Computed values

With PBEsol on HSE06 geometries, we obtain for B on Al's site next to B on Al's site in wurtzite AlN [P63mc] (charge +1, spin 1/2, about C1 symmetry, nucleus: N with 1 B at 1.66 Å and 3 Al at 1.93 to 1.95 Å, 2.49 Å from the atom with the most spin) an a_iso(¹⁴N) of 13.4 MHz, a ¹⁴N anisotropic hyperfine constant b (A∥ = a + 2b) of 5.61 MHz, a ¹⁴N nuclear quadrupole coupling constant of 1.55 MHz and a net spin within the atom's Voronoi cell of 0.107 electrons.